[PBE0@PBE] zinc-blende aluminum arsenide, -3% biaxial strain in the (001) plane: calculated energy band gap = 2.5 eV [experiment: unstrained AlAs (F-43m): band gap 2.17 eV (300 K, indirect)]